1. AuGa deposited on AlP(110): r²SCAN with HSE06 band edges (remark: this method failed its lab check) n-SBH 1.01 eV, p-SBH 1.24 eV
2. film of Pt3W on Al2O3: r2SCAN (remark: a learned potential made the glass; this method failed a lab check: effective work function on HfO₂) effective work function (EWF) 5.109 eV
3. C2 Ni5Ge3(001)/F-43m AlP(110) interface: r²SCAN+rVV10 minimum interfacial distance 2.14 Å, interfacial dipole -0.12 eV
4. Pt3Pb deposited on InAlAs2(001): r²SCAN with HSE06 band edges (remark: this method failed its lab check) n-SBH 0.68 eV, p-SBH 0.68 eV
5. In2Se3-tet/SnSb2Te4 bilayer: HSE06 with r²SCAN's spin-orbit shift theoretical energy gap of SnSb2Te4 0.585 eV, theoretical energy gap of In2Se3-tet 1.504 eV
6. Fd-3m ScNi2(100) on 4H SiC(10-10): r²SCAN+rVV10 minimum interfacial distance 2.03 Å, interfacial dipole -1.53 eV
7. TiAl2 deposited on H-terminated diamond(111): r²SCAN with HSE06 band edges (remark: this method failed its lab check) n-SBH 4.80 eV, p-SBH 0.49 eV
8. crystalline Ta3Ir on amorphous Al2O3 with 4.5 O/nm² between them: r2SCAN (remark: a learned potential made the glass; this method failed its lab check) effective work function (EWF) 4.213 eV
9. ScGa deposited on GaN(10-10): r2SCAN specific interfacial energy 0.62 J/m2
10. Sc3Si5 deposited on 6H-SiC(000-1): r²SCAN with HSE06 band edges (remark: this method failed its lab check) n-SBH 0.50 eV, p-SBH 2.41 eV
11. TiSi(101) film on Si(001) substrate, Pt on the Ti site at the interface, sheet concentration of 1.69×10¹⁴ atoms/cm²: HSE06 (remark: another sort of site lies lower; a lone dopant may differ; an idealized interface; the same calculation in r2SCAN failed its lab check) relative energy E_rel on a lattice site in the 1st atomic plane of Si (main interface site taken as zero) -1.61 eV, E_rel (Ti site, TiSi atomic layer 2, main interface site = 0) 0.00 eV, E(Ti site, TiSi atomic layer 3) − E(main interface site) 0.09 eV, ΔE (substituting for Ti in bulk TiSi, relative to the main interface site) 0.04 eV
12. PdS2/MoSeS bilayer: HSE06 with r²SCAN's spin-orbit shift theoretical energy gap of MoSeS 1.938 eV, theoretical energy gap of PdS2 2.214 eV
13. Imma NiFe2O4(100) [spinel (110)]/Fd-3m CoAl2O4(110) interface: r²SCAN+rVV10 work of separation 4.26 J/m2, minimum interfacial distance 1.88 Å, interfacial dipole -0.36 eV
14. R-3m RbSmO2(10-14)/F-43m AlP(110) interface: r²SCAN+rVV10 work of separation 0.98 J/m2, minimum interfacial distance 1.77 Å, interfacial dipole -3.31 eV
15. P63/mmc K3P(0001) contacted by Im-3m Cr(100): r²SCAN+rVV10 with HSE06 band edges (remark: this method failed a lab check: a barrier's change between two metals on one substrate) n-SBH 0.46 eV, p-SBH 0.42 eV
16. Fm-3m ScSe(100)/P42/nmc ZrO2(001) interface: r²SCAN+rVV10 minimum interfacial distance 1.99 Å, interfacial dipole -1.13 eV
17. VRh deposited on AlN(10-10): r2SCAN specific interfacial energy 1.98 J/m2
18. film of AlCu on Al2O3: r2SCAN (remark: a learned potential made the glass) workfunction of the detached gate metal 4.316 eV, W_sep (unrelaxed) 1.439 J/m2
19. β-In0.25Ga1.75O3/β-Ga2O3 interface grown on β-Al0.75In0.25GaO3(010): a dielectric-dependent hybrid with spin–orbit coupling E_c(β-Ga2O3) - E_c(β-In0.25Ga1.75O3) 0.230 eV, theoretical energy gap of β-In0.25Ga1.75O3 4.841 eV, theoretical energy gap of β-Ga2O3 5.050 eV
20. P42/mnm TaO2(110)/R-3m KSmS2(0001) interface: r²SCAN+rVV10 minimum interfacial distance 2.61 Å, interfacial dipole 2.22 eV
21. ErSi deposited on ZnSe(110): r2SCAN specific interfacial energy -1.11 J/m2
22. Pm-3m LaPd3(111) on I4/mcm Zr2Ni(110): r²SCAN+rVV10 work of separation 3.11 J/m2, minimum interfacial distance 2.73 Å, contact potential difference 0.22 eV
23. film of Cu3Ru on ZrO2: r²SCAN with HSE06 band edges (remark: a learned potential made the glass; doubtful) p-SBH 3.815 eV
24. In0.0625Ga0.9375As0.0625Sb0.9375/InAs on GaSb(001): HSE06 with spin–orbit coupling E_c(InAs) - E_c(In0.0625Ga0.9375As0.0625Sb0.9375) -0.740 eV, E_v(In0.0625Ga0.9375As0.0625Sb0.9375) - E_v(InAs) 0.552 eV, theoretical energy gap of In0.0625Ga0.9375As0.0625Sb0.9375 0.451 eV, theoretical energy gap of InAs 0.263 eV